Computed values

We ran CHGNet 0.3.0+D3(BJ) (machine-learned potential) on TeF6 (space group Im-3m) (at 8 GPa) (remark: without LO-TO splitting) and found that its highest zone-center phonon is 784 cm⁻¹.

When rhombohedral BiAlO3 (space group R3c) is calculated with r2SCAN meta-GGA (remark: without LO-TO splitting), the highest zone-center phonon is 743 cm⁻¹.

We ran HISS on Rh2MnAl (space group P4/mmm) (remark: without LO-TO splitting) and found that its highest zone-center phonon is 299 cm⁻¹.

We ran HSE06 hybrid DFT on ZrWCoSi2 (space group I-4m2) (-1.5% biaxial strain in the (110) plane) (remark: without LO-TO splitting) and found that its highest zone-center phonon is 543 cm⁻¹.

When ZrNbC (space group R3m) is calculated with DFT (PBEsol) (remark: without LO-TO splitting), the highest zone-center phonon is 624 cm⁻¹.

When B2 NiAl (space group Pm-3m) (+4.5% shear strain between [110] and [001]) is calculated with DFT-LDA (remark: without LO-TO splitting), the highest zone-center phonon is 343 cm⁻¹.

We ran PBEsol+D3(BJ) on AgSbF6 (space group R-3) (at 6 GPa) (remark: without LO-TO splitting) and found that its highest zone-center phonon is 626 cm⁻¹.

When ordered ScTa0.5Nb0.5Se4 (space group C2) is calculated with r2SCAN meta-GGA (remark: without LO-TO splitting), the highest zone-center phonon is 280 cm⁻¹.